According to r²SCAN + T-matrix and Boltzmann transport, W on the Ga site (WGa) in hexagonal gallium nitride (charge state +1, 2 unpaired electrons, free-carrier scattering neglected, defect concentration 1 × 10²⁰ cm⁻³) (remark: this method missed its lab check on dopants that give free carriers; leaves out scattering by the defect's spin or reorientation) has a mean phonon-defect scattering rate from the mass change alone (1 THz) of 0.14 ns⁻¹, a mean phonon-defect scattering rate from the mass change alone (1.5 THz) of 0.86 ns⁻¹, a mean phonon-defect scattering rate from the mass change alone (2 THz) of 3.9 ns⁻¹, a mean phonon-defect scattering rate from the mass change alone (3 THz) of 73 ns⁻¹, a mean phonon-defect scattering rate from the mass change alone (4 THz) of 81 ns⁻¹ and a mean phonon-defect scattering rate from the mass change alone (6 THz) of 32 ns⁻¹.
At the r²SCAN+rVV10 level, CF$_2$ adsorbed on bare rutile-phase GeO$_2$(110) (0.93 intact molecules per nm²) shows a shortest bond from adsorbate C to surface Ge of 2.06 Å, a shortest bond from adsorbate C to surface O of 1.45 Å and a largest change in C-F bond length on adsorption of 0.033 Å.